Task: estimate the r²SCAN with HSE06 band edges result for interstitial As in zinc-blende AlP in F-43m (remark: a lower state may be missing).
Answer: minimum stable charge state -1 e